Computed values

Ti2SnO6 (space group P321); HSE06, on the structure from r2SCAN; high-frequency dielectric constant (HSE06) 5.18
Ga2Se5 (space group I4/m); HSE06, on the structure from r2SCANh; high-frequency dielectric constant (HSE06) 8.84
ordered ZnI2.5Cl0.5 (space group C2); HSE06, on the structure from r2SCANh; high-frequency dielectric constant (HSE06) 4.03
B6As (space group R-3m); HSE06, on the structure from r2SCAN+rVV10; high-frequency dielectric constant (HSE06) 7.14
ε-MoO3; HSE06, on the structure from r2SCAN+rVV10; high-frequency dielectric constant (HSE06) 4.68 [observed: MoO3 (Pnma): electronic permittivity = 5.7]
rutile (TiO2); HSE06, on the structure from r2SCANh; high-frequency dielectric constant (HSE06) 6.03 [observed: electronic permittivity = 7.37 (rutile, weighted mean over directions)]
Gd3BiMnTi3O14 (space group R-3m); HSE06, on the structure from r2SCAN; high-frequency dielectric constant (HSE06) 5.69
GdAlNb2O6 (space group Ima2); HSE06, on the structure from r2SCAN; high-frequency dielectric constant (HSE06) 6.95